DFT results

| Crystal | Space group | Theory | Volume [Å³/atom] |
|---|---|---|---|
| tetragonal N2 Ni1 Sn1 | I-42d | GGA-PBEsol | 12.6 |